Calculated properties

With DFT-PBE, we obtain for Sn3HfSe8 (space group I-42m) (+1.5% biaxial strain in the (001) plane) a N(E) within ~0.4 eV of E_F of 0.373 states/eV per atom, an energy relative to the unstrained structure of 4.005 meV per atom and a mean in-plane stress σ_∥ (positive = tensile) of 1.408 GPa.
With PBEsol+D3(BJ), we obtain for In3Au2 (space group C2/m) a N(E) within ~0.2 eV of E_F of 0.392 states/eV per atom.
With SevenNet-l3i5 (machine-learned potential), we obtain for Nb4CN3 (space group Pm-3m) an enthalpy of formation of -0.82 eV per atom.
Calculations on ordered NiSi0.25Ge0.75 (space group P2_1/m) (+0.8% biaxial strain in the (010) plane) with DFT (LDA) yield a largest Ni–ligand distance in the first coordination shell of 2.789 Å and a (010) out-of-plane strain of -1.101 %.
With MACE-MPA-0 (machine-learned potential), we obtain for NiPdPt2Co2 (space group C2/m) (-0.5% biaxial strain in the (001) plane) an energy relative to the unstrained structure of 0.726 meV per atom and a mean in-plane stress σ_∥ (positive = tensile) of -1.755 GPa.
Calculations on tetragonal TiCaO3 (space group I4/mcm) (-1% uniaxial strain along [110]) with DFT-PBE (remark: doubtful) yield a hole effective mass m_h* harmonically averaged over directions of 1.973 mₑ.
Calculations on CaPd2As2 (space group I4/mmm) (+3% biaxial strain in the (001) plane) with DFT-PBE (remark: without LO-TO splitting) yield a highest optical phonon frequency at Γ of 219 cm^-1.
With PET-OMat-S (machine-learned potential), we obtain for TiVGe4 (space group F222) (+2% uniaxial strain along [010]) an energy relative to the unstrained structure of 3.644 meV per atom and a tension-positive uniaxial stress of 3.674 GPa.